Computed values

DFT-r2SCAN predicts that Y2NaTe3 [Immm, orthorhombic] has a K0 of 47 GPa. DFT-r2SCAN gives Ba4LaO(BO3)3 [Cm] a K0 of 78 GPa.